Computed values

## ZnSe, (110) film, about 10 Å thick, with S for the outermost Se
revPBE results
ionization potential (IP): 5.55 eV

## Sc5Y3N8 (#35)
PBEsol results
remark: doubtful: it includes the strain energy of another functional's geometry
E_f: -1.96 eV per atom

## (11-20)-oriented cadmium metaarsenate surface (#162), 9.8 Å thick film
PET-MAD-S 1.6 (machine-learned potential) results
surface energy σ: 1.19 J m⁻²

## TiNbVTaO8 (Pm)
WC results
total magnetic moment per atom: 0.23 Bohr magnetons per atom